Simulation summary

With GGA-PBEsol, we obtain for Ga substituting for Zn (site 5 of 5) in CdZn5Se4Te2 [Cm] (1 in 15) (remark: doubtful) a substitution energy E_sub of 0.95 eV.